Compound & Space group & Case & Functional & Work function [eV] \\
\hline
tetragonal AuLa₃Zn₂ & P4/mmm & (110)-oriented surface, 5.3 Å thick film & HSE06 hybrid DFT & 2.81 \\